Calculations on the B–H complex (B_Si–H_i) in 4H-carborundum (P6_3mc) (lowest-energy configuration for each charge state) with r²SCAN (remark: not checked against measurements) yield a defect relaxation volume in charge state -1 at EF = E_VBM of -0.5 Å3, a relaxation volume at charge -1, Fermi level at the bottom of the conduction band of -0.8 Å3, a biaxial strain coefficient of the formation energy ((001) plane, tensile strain positive) in charge state -1, Fermi energy at the valence-band maximum of 204 meV/% and a dE_f/dε (uniaxial stress ∥ [100], tensile ε > 0, q = -1, EF = E_VBM) of 82 meV/%.
Calculations on the As–O complex (As_Si–O_i) in diamond cubic elemental silicon (Fd-3m) (lowest-energy configuration for each charge state) with r²SCAN yield a defect relaxation volume in charge state +1 at EF = E_VBM of 14.2 Å3, a relaxation volume at charge +1, Fermi level at the bottom of the conduction band of 11.4 Å3, a biaxial strain coefficient of the formation energy ((001) plane, tensile strain positive) in charge state +1, Fermi energy at the valence-band maximum of -109 meV/%, a dE_f/dε for uniaxial stress ∥ [110] (ε > 0 in tension, q = +1, EF = E_VBM, min. over orientations) of -105 meV/% and a max. dE_f/dε over orientations (uniaxial stress ∥ [110], tensile ε > 0, q = +1, EF = E_VBM) of 3 meV/%.